Calculated properties

rhombohedral Sn3Ir2Te3 (space group R-3, no. 148) by HSE06 → computed band gap 0.59 eV
monoclinic LuCuP2Se6 (space group P21, no. 4) by HSE06 → computed band gap 2.49 eV
monoclinic Ra2BaUO6 (space group P21/c, no. 14) by PBEsol → computed band gap 2.17 eV
rhombohedral Ta2AsTe2 (space group R-3m, no. 166) by r²SCAN+rVV10 → computed band gap 0.00 eV